| compound | space group | case | theory | remark | result |
|---|---|---|---|---|---|
| wurtzite GaN co-doped with Be (16.7% of cation sites) and Hf (16.7% of cation sites) | - | stress-free, one quasi-random Ga32Be8Hf8N48 cell | LDA | the same calculation in r2SCAN+rVV10 missed its lab check | optical permittivity perpendicular to c 6.15; optical permittivity along c 6.36 |
| wurtzite gallium(III) nitride | P63mc | (Sc_Ga–N_i) defect complex, charge 0, C1 but nearly Cs symmetry, local vibrational mode: the 3rd highest of 3, in a phonon gap | r2SCAN | its lab check passed, but had no case like this | harmonic wavenumber 397 cm-1; harmonic wavenumber (¹⁵N in place of ¹⁴N at the defect's N) 394 cm-1 |